Ca<sub>2</sub>Au<sub>8</sub>Sn (space group P-1) by PBEsol → electronic density of states near the Fermi level (within about 0.4 eV) 0.337 states/eV per atom
Ge<sub>2</sub>SbSe<sub>3</sub> (space group P-1), indium on the germanium site (InGe) (3-fold site), 1 in every 12 substituted by rVV10 → electronic density of states near the Fermi level (within about 0.4 eV) 0.254 states/eV per atom
gold (space group C2/m), substitutional platinum impurity (PtAu) (site 2 of 2), 1 in every 27 substituted by BEEF-vdW (remark: doubtful) → electronic density of states near the Fermi level (within about 0.4 eV) 0.252 states/eV per atom
Ir<sub>5</sub>Sn<sub>7</sub> (space group I4mm) by LDA → electronic density of states near the Fermi level (within about 0.4 eV) 0.403 states/eV per atom
TiFe<sub>4</sub>In (space group F-43m), neutral titanium-on-indium antisite (TiIn), calculated in a cell of 24 atoms by LDA (remark: doubtful) → electronic density of states near the Fermi level (within about 0.4 eV) 0.951 states/eV per atom, spin polarization near the Fermi level -7.49 %, cell spin magnetic moment 24.57 Bohr magnetons, largest local magnetic moment (spin contribution) 1.784 Bohr magnetons
ScMnFe<sub>2</sub>C (space group P4/mmm) by v2-sregTM → electronic density of states near the Fermi level (within about 0.4 eV) 0.486 states/eV per atom, largest local magnetic moment (spin contribution) 2.062 Bohr magnetons
Ti<sub>6</sub>PtNiSi<sub>8</sub> (space group Pm), neutral nickel-on-silicon antisite (NiSi) (site 7 of 8), calculated in a cell of 32 atoms by r2SCAN → electronic density of states near the Fermi level (within about 0.4 eV) 0.569 states/eV per atom
La<sub>4</sub>Pd<sub>2</sub>Ag<sub>5</sub> (space group P-1) by rev-vdW-DF2 → electronic density of states near the Fermi level (within about 0.4 eV) 0.678 states/eV per atom
AgCu<sub>4</sub>F<sub>8</sub> (space group C2/m), neutral copper vacancy (VCu) (site 2 of 2), calculated in a cell of 26 atoms by HSE06 (remark: doubtful: the average over energy may be far from the value at the Fermi level itself, and can even change the other way) → electronic density of states near the Fermi level (within about 0.4 eV) 0.001 states/eV per atom
ordered MoS<sub>0.5</sub>Te<sub>1.5</sub> (space group Pm) by rev-vdW-DF2 → electronic density of states near the Fermi level (within about 0.4 eV) 0.377 states/eV per atom
Mg2Pd3Cu3 (space group Pmmm) by r2SCAN+D3(BJ)-ATM → electronic density of states near the Fermi level (within about 0.4 eV) 0.234 states/eV per atom
SrTcO<sub>3</sub> (space group Imma) by OFR2 → electronic density of states near the Fermi level (within about 0.4 eV) 0.659 states/eV per atom